Calculated properties

MACE-MPA-0 (machine-learned potential) gives SrIrCd2 (space group Cm) a cell volume per atom of 26.2 Å³/atom.

optB86b-vdW gives CoIr2 (space group P-3m1) a cell volume per atom of 13.3 Å³/atom.

DFT (PBEsol) predicts that LuZn2In (space group Fm-3m) (remark: doubtful: two programs disagree under PBEsol) has an intrinsic resistivity at 300 K of 17.2 μΩ cm.

DFT-LDA predicts that BaPdIn (space group P-6m2) has a cell volume per atom of 27.9 Å³/atom.